DFT results

clean W(110), surface W atom (bonded to 10 W, and to 2 C of the adsorbate; 0.1 Å above the adsorbate-free surface's top heavy atom) beside the adsorbed product of the step CoCp(CO)2 → Co(C5H5)(CO)* + CO*, surface concentration Γ = 0.88 nm⁻² | PBEsol ΔSCF on r²SCAN+rVV10 geometries (remark: its lab check passed, but had no case like this; the product may have lower forms) | W 4f7/2 core-level binding energy (CLBE, Fermi-level reference, aligned to one measured peak): 31.27 eV | XPS chemical shift of W 4f7/2 from the substrate component: -0.13 eV